Calculated properties

| formula | symmetry | theory | result |
|---|---|---|---|
| LaZn2Si2 | #139 | r2SCAN meta-GGA | average partial charge on lanthanum by Bader partitioning 1.43 e; average partial charge on zinc by Bader partitioning 0.07 e; average partial charge on silicon by Bader partitioning -0.78 e |
| Li4Sm3Ge4 | #71 | r2SCAN meta-GGA | average partial charge on lithium by Bader partitioning 0.83 e; average partial charge on samarium by Bader partitioning 1.44 e; average partial charge on germanium by Bader partitioning -1.91 e |